First-principles data

Q: What does r²SCAN give for an extra H atom in amorphous W4N (mean over cells, most stable site half filled in equilibrium with ideal H2 gas) (remark: not checked against measurements; a learned potential made the glass)?
A: The log10 of the gas pressure in bar at 25 °C is -0.1, the log10 of the gas pressure in bar at 100 °C is 1.2 and the log10 of the gas pressure in bar at 400 °C is 3.8.

Task: estimate the PBEsol on rescaled r2SCAN geometries result for an additional O atom in a-W2N (mean over cells, most stable site half filled in equilibrium with ideal triplet O2 gas) (remark: not checked against measurements; a site's energy may be too low, if the glass itself settled; a cell of the glass isn't fully settled; a most stable site has a host atom moved to another place, and a lower one may have been missed; the glass itself settled at a site, which makes this unsure; a learned potential made the glass).
Answer: log10 of the gas pressure in bar at 25 °C -107.3, log10 of the gas pressure in bar at 100 °C -83.8 and log10 of the gas pressure in bar at 400 °C -42.4

Q: What does PBEsol on rescaled r2SCAN geometries give for an additional He atom in a-WN (mean over cells, most stable site half filled in equilibrium with ideal He gas) (remark: not checked against measurements; a learned potential made the glass)?
A: The log10 of the gas pressure in bar at 25 °C is 18.8, the log10 of the gas pressure in bar at 100 °C is 16.2 and the log10 of the gas pressure in bar at 400 °C is 11.6.

Task: estimate the PBEsol on rescaled r2SCAN geometries result for an additional Cl atom in a-W2N (mean over cells, most stable site half filled in equilibrium with ideal Cl2 gas) (remark: not checked against measurements; the glass itself settled at a site, which makes this unsure; a cell of the glass isn't fully settled; a most stable site has a host atom moved to another place, and a lower one may have been missed; a learned potential made the glass).
Answer: log10 of the gas pressure in bar at 25 °C 9.3, log10 of the gas pressure in bar at 100 °C 9.4 and log10 of the gas pressure in bar at 400 °C 9.3